Simulation summary

| Formula | System | Theory | Remark | Most stable charge state [e] |
|---|---|---|---|---|
| nickel interstitial in hydrogenated SiCN glass, 21 at.% hydrogen | E_F = E_g/2 above the VBM | HSE06 on r2SCAN geometries | not checked against measurements; the glass is a bond-switching model; the guest binds to a flaw of the glass in some cells | 0.00 |
| amorphous GeSe with one added Li atom | E_F = E_g/2 above the VBM | r2SCAN+rVV10 on r2SCAN geometries | not checked against measurements; a learned potential made the glass | 1 |